Relaxed structures from a DFT study of the reaction Si3H8(g) → Si2H5* + SiH3* (dissociative adsorption) at the two atoms of one dimer (bare Ge and bare Ge) on otherwise Cl-covered Ge(001)-2×1

They can include metastable forms and reference structures, such as a clean host or a free molecule. Learned potentials proposed many of the starting structures, and made any amorphous part.

A slab (Cl14Ge112H40Si3), relaxed in r2SCAN+rVV10 with the first 64 atoms held:
169
Lattice="16.001 0 0 0 16.001 0 0 0 27.5" pbc="T T F"
H 2 0.829 6
H 6 0.829 6
H 10.001 0.829 6
H 14.001 0.829 6
H 2 3.171 6
H 6 3.171 6
H 10.001 3.171 6
H 14.001 3.171 6
H 2 4.829 6
H 6 4.829 6
H 10.001 4.829 6
H 14.001 4.829 6
H 2 7.171 6
H 6 7.171 6
H 10.001 7.171 6
H 14.001 7.171 6
H 2 8.83 6
H 6 8.83 6
H 10.001 8.83 6
H 14.001 8.83 6
H 2 11.172 6
H 6 11.172 6
H 10.001 11.172 6
H 14.001 11.172 6
H 2 12.83 6
H 6 12.83 6
H 10.001 12.83 6
H 14.001 12.83 6
H 2 15.172 6
H 6 15.172 6
H 10.001 15.172 6
H 14.001 15.172 6
Ge 2 2 7
Ge 6 2 7
Ge 10.001 2 7
Ge 14.001 2 7
Ge 2 6 7
Ge 6 6 7
Ge 10.001 6 7
Ge 14.001 6 7
Ge 2 10.001 7
Ge 6 10.001 7
Ge 10.001 10.001 7
Ge 14.001 10.001 7
Ge 2 14.001 7
Ge 6 14.001 7
Ge 10.001 14.001 7
Ge 14.001 14.001 7
Ge 0 2 8.414
Ge 4 2 8.414
Ge 8.001 2 8.414
Ge 12.001 2 8.414
Ge 0 6 8.414
Ge 4 6 8.414
Ge 8.001 6 8.414
Ge 12.001 6 8.414
Ge 0 10.001 8.414
Ge 4 10.001 8.414
Ge 8.001 10.001 8.414
Ge 12.001 10.001 8.414
Ge 0 14.001 8.414
Ge 4 14.001 8.414
Ge 8.001 14.001 8.414
Ge 12.001 14.001 8.414
Ge 4.029 0 9.826
Ge 7.977 0 9.826
Ge 12.024 0 9.827
Ge 15.972 0 9.825
Ge 4.029 4 9.823
Ge 7.98 4.001 9.826
Ge 12.027 3.996 9.82
Ge 15.963 4.002 9.827
Ge 4.023 8.001 9.817
Ge 7.98 8.001 9.815
Ge 12.036 8.001 9.816
Ge 15.965 8.001 9.82
Ge 4.03 12 9.824
Ge 7.98 12 9.827
Ge 12.027 12.004 9.821
Ge 15.964 11.999 9.828
Ge 1.995 8 11.149
Ge 10.008 8.001 11.141
Ge 2 -0.001 11.163
Ge 9.998 0.001 11.176
Ge 1.998 3.995 11.154
Ge 10.008 3.999 11.165
Ge 1.999 12.004 11.155
Ge 10.008 12 11.168
Ge 6.003 0 11.314
Ge 14 0.001 11.312
Ge 6.004 4 11.31
Ge 13.987 4.011 11.319
Ge 5.999 8.001 11.288
Ge 14.002 8 11.314
Ge 6.004 11.999 11.312
Ge 13.988 11.99 11.319
Ge 1.998 2.001 12.54
Ge 1.99 6 12.524
Ge 10.046 6.011 12.517
Ge 1.992 9.999 12.528
Ge 10.042 9.988 12.524
Ge 1.999 13.998 12.54
Ge 10.001 13.998 12.55
Ge 9.999 2.005 12.552
Ge 6.008 2.002 12.772
Ge 13.988 2.003 12.766
Ge 6.015 6.014 12.75
Ge 13.938 6.008 12.782
Ge 6.016 9.986 12.754
Ge 13.939 9.992 12.781
Ge 6.008 13.998 12.772
Ge 13.99 13.999 12.764
Ge 0.058 5.983 14.046
Ge 8.124 6.031 14.028
Ge 0.058 10.017 14.047
Ge 8.121 9.968 14.039
Ge 0.081 2 14.077
Ge 3.914 1.997 14.081
Ge 8.087 2.014 14.105
Ge 11.91 2.017 14.098
Ge 3.915 5.989 14.06
Ge 11.876 6.176 14.147
Ge 11.877 9.825 14.147
Ge 3.917 10.008 14.066
Ge 0.082 14 14.077
Ge 3.914 14.002 14.081
Ge 8.089 13.99 14.101
Ge 11.912 13.987 14.097
Ge 8.959 7.997 15.236
Ge 0.732 -0.001 15.331
Ge 3.253 0 15.337
Ge 8.744 0 15.342
Ge 11.268 0.001 15.343
Ge 0.731 4.004 15.329
Ge 3.254 4.002 15.327
Ge 8.769 4.047 15.301
Ge 11.294 4.074 15.288
Ge 0.664 7.999 15.284
Ge 3.175 7.997 15.254
Ge 11.299 11.929 15.284
Ge 0.73 11.994 15.33
Ge 3.253 11.998 15.327
Ge 8.775 11.959 15.298
Ge 11.482 8.001 15.87
H 6.108 6.811 16.174
H 6.152 9.28 16.355
H 8.081 7.987 16.7
Si 6.428 7.986 17.015
Cl 4.023 4.064 17.346
Cl 11.97 4.066 17.344
Cl 8.014 4.223 17.332
Cl 15.963 7.998 17.325
Cl 8.038 11.818 17.337
Cl 4.021 11.94 17.349
Cl 11.972 11.939 17.342
Cl 3.984 0 17.364
Cl 8.006 0.006 17.368
Cl 11.989 0.001 17.373
Cl 0.007 4.017 17.357
Cl 3.796 7.989 17.409
Cl 0.009 11.981 17.36
Cl 15.997 15.998 17.355
Si 6.673 7.802 19.337
H 8.125 7.65 19.605
H 5.959 6.554 19.708
H 6.463 10.906 19.852
H 4.318 9.785 20.053
Si 5.764 9.704 20.361
H 5.966 9.584 21.826

A slab (Cl14Ge112H40Si3), relaxed in r2SCAN+rVV10 with the first 64 atoms held:
169
Lattice="16.001 0 0 0 16.001 0 0 0 27.5" pbc="T T F"
H 2 0.829 6
H 6 0.829 6
H 10.001 0.829 6
H 14.001 0.829 6
H 2 3.171 6
H 6 3.171 6
H 10.001 3.171 6
H 14.001 3.171 6
H 2 4.829 6
H 6 4.829 6
H 10.001 4.829 6
H 14.001 4.829 6
H 2 7.171 6
H 6 7.171 6
H 10.001 7.171 6
H 14.001 7.171 6
H 2 8.83 6
H 6 8.83 6
H 10.001 8.83 6
H 14.001 8.83 6
H 2 11.172 6
H 6 11.172 6
H 10.001 11.172 6
H 14.001 11.172 6
H 2 12.83 6
H 6 12.83 6
H 10.001 12.83 6
H 14.001 12.83 6
H 2 15.172 6
H 6 15.172 6
H 10.001 15.172 6
H 14.001 15.172 6
Ge 2 2 7
Ge 6 2 7
Ge 10.001 2 7
Ge 14.001 2 7
Ge 2 6 7
Ge 6 6 7
Ge 10.001 6 7
Ge 14.001 6 7
Ge 2 10.001 7
Ge 6 10.001 7
Ge 10.001 10.001 7
Ge 14.001 10.001 7
Ge 2 14.001 7
Ge 6 14.001 7
Ge 10.001 14.001 7
Ge 14.001 14.001 7
Ge 0 2 8.414
Ge 4 2 8.414
Ge 8.001 2 8.414
Ge 12.001 2 8.414
Ge 0 6 8.414
Ge 4 6 8.414
Ge 8.001 6 8.414
Ge 12.001 6 8.414
Ge 0 10.001 8.414
Ge 4 10.001 8.414
Ge 8.001 10.001 8.414
Ge 12.001 10.001 8.414
Ge 0 14.001 8.414
Ge 4 14.001 8.414
Ge 8.001 14.001 8.414
Ge 12.001 14.001 8.414
Ge 4.029 -0.001 9.824
Ge 7.974 0.002 9.821
Ge 12.031 0.001 9.819
Ge 15.976 0 9.819
Ge 4.028 4 9.822
Ge 7.976 4.001 9.824
Ge 12.031 3.998 9.818
Ge 15.968 4.002 9.825
Ge 4.026 8.002 9.823
Ge 7.978 8.003 9.821
Ge 12.029 8.004 9.824
Ge 15.968 8.001 9.821
Ge 4.03 11.998 9.827
Ge 7.977 11.998 9.829
Ge 12.021 11.998 9.827
Ge 15.964 11.998 9.827
Ge 10.003 0.009 11.153
Ge 1.999 3.997 11.157
Ge 10.007 4.001 11.156
Ge 1.997 7.999 11.156
Ge 10 8.015 11.161
Ge 1.997 12 11.157
Ge 9.998 11.991 11.18
Ge 2 15.997 11.159
Ge 6.004 -0.001 11.31
Ge 14.006 0 11.303
Ge 6.001 4.001 11.309
Ge 13.994 4.009 11.313
Ge 6.003 8.005 11.304
Ge 14.002 8.003 11.312
Ge 6.006 11.994 11.319
Ge 13.989 11.986 11.319
Ge 1.998 1.996 12.533
Ge 10.006 2.005 12.536
Ge 1.998 5.998 12.533
Ge 10.043 6.009 12.516
Ge 1.992 10 12.532
Ge 1.999 13.997 12.538
Ge 10.004 14.013 12.523
Ge 10.019 9.993 12.579
Ge 6.004 2.001 12.766
Ge 13.997 1.999 12.756
Ge 5.997 6.01 12.759
Ge 13.954 6.007 12.771
Ge 6.01 9.988 12.784
Ge 13.947 9.991 12.788
Ge 6.006 13.999 12.768
Ge 14.001 14.001 12.755
Ge 0.064 5.992 14.049
Ge 8.111 5.999 14.029
Ge 0.083 1.996 14.072
Ge 3.91 1.995 14.074
Ge 8.093 2.002 14.08
Ge 11.918 2.008 14.081
Ge 3.908 5.999 14.086
Ge 11.889 6.158 14.126
Ge 0.065 10.008 14.058
Ge 3.904 9.996 14.078
Ge 8.092 9.983 14.137
Ge 0.085 13.997 14.08
Ge 3.914 14 14.078
Ge 8.102 14 14.073
Ge 11.914 13.999 14.061
Ge 11.888 9.832 14.168
Ge 9.014 7.959 15.2
Ge 8.751 0.001 15.33
Ge 11.273 -0.001 15.33
Ge 0.724 4.003 15.318
Ge 3.243 3.992 15.322
Ge 8.792 4.016 15.285
Ge 11.311 4.062 15.272
Ge 0.694 7.997 15.296
Ge 3.209 8.001 15.319
Ge 0.737 11.992 15.331
Ge 3.258 11.998 15.327
Ge 8.801 12.016 15.332
Ge 11.335 11.96 15.283
Ge 0.736 15.999 15.331
Ge 3.257 15.998 15.333
Ge 11.516 7.97 15.851
H 8.106 7.557 16.72
Cl 15.999 4.003 17.346
Cl 8.059 4.135 17.327
Cl 11.976 4.068 17.331
Cl 15.926 7.994 17.313
H 6.673 9.364 17.324
Cl 4.018 11.978 17.347
Cl 12.147 12.128 17.286
Cl 0.002 -0.001 17.355
Cl 8.008 0.047 17.352
Cl 12 0.019 17.356
Cl 3.962 3.967 17.357
Cl 3.839 8.008 17.395
Cl 0.035 11.988 17.367
Cl 8.035 12.176 17.36
Cl 3.994 15.993 17.356
H 10.329 10.076 17.864
Si 7.617 8.412 17.955
H 5.747 5.873 18.614
Si 9.54 9.361 18.889
Si 6.637 6.795 19.344
H 10.334 8.244 19.458
H 7.742 6.073 20.016
H 9.104 10.281 19.967
H 5.876 7.59 20.342

A slab (Cl14Ge112H40Si3), relaxed in r2SCAN+rVV10 with the first 64 atoms held:
169
Lattice="16.001 0 0 0 16.001 0 0 0 27.5" pbc="T T F"
H 2 0.829 6
H 6 0.829 6
H 10.001 0.829 6
H 14.001 0.829 6
H 2 3.171 6
H 6 3.171 6
H 10.001 3.171 6
H 14.001 3.171 6
H 2 4.829 6
H 6 4.829 6
H 10.001 4.829 6
H 14.001 4.829 6
H 2 7.171 6
H 6 7.171 6
H 10.001 7.171 6
H 14.001 7.171 6
H 2 8.83 6
H 6 8.83 6
H 10.001 8.83 6
H 14.001 8.83 6
H 2 11.172 6
H 6 11.172 6
H 10.001 11.172 6
H 14.001 11.172 6
H 2 12.83 6
H 6 12.83 6
H 10.001 12.83 6
H 14.001 12.83 6
H 2 15.172 6
H 6 15.172 6
H 10.001 15.172 6
H 14.001 15.172 6
Ge 2 2 7
Ge 6 2 7
Ge 10.001 2 7
Ge 14.001 2 7
Ge 2 6 7
Ge 6 6 7
Ge 10.001 6 7
Ge 14.001 6 7
Ge 2 10.001 7
Ge 6 10.001 7
Ge 10.001 10.001 7
Ge 14.001 10.001 7
Ge 2 14.001 7
Ge 6 14.001 7
Ge 10.001 14.001 7
Ge 14.001 14.001 7
Ge 0 2 8.414
Ge 4 2 8.414
Ge 8.001 2 8.414
Ge 12.001 2 8.414
Ge 0 6 8.414
Ge 4 6 8.414
Ge 8.001 6 8.414
Ge 12.001 6 8.414
Ge 0 10.001 8.414
Ge 4 10.001 8.414
Ge 8.001 10.001 8.414
Ge 12.001 10.001 8.414
Ge 0 14.001 8.414
Ge 4 14.001 8.414
Ge 8.001 14.001 8.414
Ge 12.001 14.001 8.414
Ge 4.03 0 9.824
Ge 7.974 0.001 9.821
Ge 12.032 0.001 9.82
Ge 15.977 0 9.82
Ge 4.027 4 9.822
Ge 7.976 4.001 9.824
Ge 12.031 3.998 9.819
Ge 15.966 4.002 9.825
Ge 4.026 8.002 9.822
Ge 7.979 8.002 9.82
Ge 12.031 8.003 9.823
Ge 15.968 8.001 9.821
Ge 4.029 11.999 9.825
Ge 7.977 11.999 9.827
Ge 12.024 11.999 9.825
Ge 15.966 11.998 9.827
Ge 10.003 0.007 11.153
Ge 1.998 3.996 11.155
Ge 10.007 4.002 11.157
Ge 1.996 7.999 11.154
Ge 10.001 8.012 11.159
Ge 1.999 11.999 11.158
Ge 10.001 11.995 11.173
Ge 2.001 15.998 11.16
Ge 6.004 0 11.31
Ge 14.007 0 11.304
Ge 6.001 3.999 11.308
Ge 13.993 4.01 11.316
Ge 6.004 8.004 11.301
Ge 14.003 8.001 11.314
Ge 6.004 11.996 11.315
Ge 13.991 11.987 11.319
Ge 1.999 1.999 12.534
Ge 10.003 2.003 12.533
Ge 1.994 5.997 12.528
Ge 10.044 6.009 12.522
Ge 1.994 9.997 12.533
Ge 2.001 13.997 12.537
Ge 10.009 14.011 12.525
Ge 10.023 9.996 12.564
Ge 6.006 2.002 12.768
Ge 14 1.999 12.756
Ge 5.997 6.009 12.755
Ge 13.956 6.008 12.779
Ge 6.005 9.99 12.775
Ge 13.952 9.991 12.785
Ge 6.006 14 12.767
Ge 14.003 14.001 12.756
Ge 8.108 5.993 14.032
Ge 0.086 2 14.076
Ge 3.912 1.998 14.075
Ge 8.096 2.006 14.085
Ge 11.916 2.007 14.07
Ge 0.069 5.992 14.054
Ge 3.906 5.999 14.073
Ge 11.889 6.159 14.137
Ge 0.068 10.005 14.059
Ge 3.907 9.994 14.08
Ge 8.092 9.995 14.111
Ge 0.087 13.998 14.078
Ge 3.915 14 14.078
Ge 8.102 14.003 14.07
Ge 11.918 13.998 14.068
Ge 11.889 9.837 14.155
Ge 9.004 7.973 15.17
Ge 0.738 -0.001 15.33
Ge 3.259 -0.001 15.332
Ge 8.752 0.002 15.33
Ge 11.274 0.001 15.328
Ge 0.735 4.005 15.325
Ge 3.256 3.998 15.326
Ge 8.791 4.018 15.304
Ge 11.316 4.054 15.273
Ge 0.701 7.997 15.302
Ge 3.218 7.992 15.32
Ge 0.737 11.993 15.328
Ge 3.259 11.997 15.326
Ge 8.799 12.017 15.32
Ge 11.327 11.954 15.279
Ge 11.502 7.986 15.846
H 8.044 7.725 16.674
Cl 4.004 4.001 17.348
Cl 12.054 3.989 17.308
Cl 8.029 4.14 17.33
Cl 15.932 7.994 17.318
Cl 4.019 11.972 17.347
Cl 12.081 12.057 17.308
Cl 8.013 0.036 17.354
Cl 12.005 0.007 17.353
Cl 0.012 4.008 17.353
Cl 3.879 7.947 17.381
H 6.592 9.465 17.417
Cl 0.02 11.989 17.359
Cl 8.059 12.154 17.357
Cl 0.004 15.999 17.354
Cl 3.998 15.997 17.354
Si 7.527 8.462 17.969
H 10.243 9.969 18.069
H 10.284 6.161 18.48
H 6.813 7.326 18.6
Si 9.489 9.136 19.035
Si 10.587 7.135 19.557
H 12.052 7.336 19.664
H 9.114 9.949 20.22
H 10.044 6.618 20.84
